With r2SCAN meta-GGA, we obtain for Cd1 Te2 Zn1 [P-4m2] a modulus of rigidity (G) of 18 GPa and a Young's modulus of 49 GPa. With r2SCAN meta-GGA, we obtain for Sc4 Se3 Tl1 [P63/mmc] a modulus of rigidity (G) of 42 GPa and a Young's modulus of 108 GPa.